Calculated properties

At the PBEsol level, NaPbSb [P4/nmm] shows a theoretical Eg of 0.0 eV. According to rev-vdW-DF2, Y2ZrP3 [I4/mmm] ((001) biaxial strain, ε = -1%) has a theoretical Eg of 0.0 eV. At the MS-PBEl level, BaRu2GeP [I4mm] shows a theoretical Eg of 0.0 eV. At the r²SCAN+D3(BJ) level, arsenic(III) oxide (As2O3) [P31c] (external pressure of 5 GPa) shows a theoretical Eg of 2.9 eV. Measurements on As2O3 (phase not stated) at ambient pressure find a band gap of 4.0 eV (approximate value). According to WC, ordered Hg0.25Zn0.75S0.25Te0.75 [R3m] has a theoretical Eg of 0.0 eV. At the GW (G₀W₀@PBE) level, MgPtSi [F-43m] shows a theoretical Eg of 0.0 eV. When MgPtSi (phase not stated) is measured, the band gap is 0 eV (a metal, no gap). According to PBE0@PBE, Li4NCl [R-3m] ((0001) biaxial strain, ε = +0.5%) has a theoretical Eg of 3.6 eV. According to PBEsol, In3Ga2N5 [R3m] has a theoretical Eg of 0.0 eV.